DFT results

r2SCAN+rVV10 gives La5 O1 Se1 Sn2 (#123) a minimum La–O interatomic distance of 2.37 Å, a minimum La–Se interatomic distance of 2.90 Å and a minimum La–Sn interatomic distance of 3.39 Å.